GGA-PBEsol predicts that the (11-20) surface of Pb4GeSeTe4 [R3m] (4.4 Å film) has an ionisation energy of 4.70 eV.
HSE06@PBE predicts that the (11-20) facet of lithium aluminum disulfide [P3m1, #156] (7.5 Å slab) has an ionisation energy of 6.89 eV.